DFT results

Compound	System	Theory	Remark	Oxygen-17 quadrupolar coupling C_Q [MHz]	ηQ
amorphous InGaZnO4	O atom (bonded to 1 In, 1 Ga and 1 Zn; 2.42 Å from the defect) at an O vacancy (charge 0; the missing O was bonded to 2 Ga and 1 Zn; nearest metals Ga at 1.3 Å, Zn at 1.9 Å, Ga at 2.5 Å, Ga at 3.1 Å and Zn at 3.4 Å)	r2SCAN meta-GGA	such values missed their lab check; a learned potential made the glass	4.75	0.35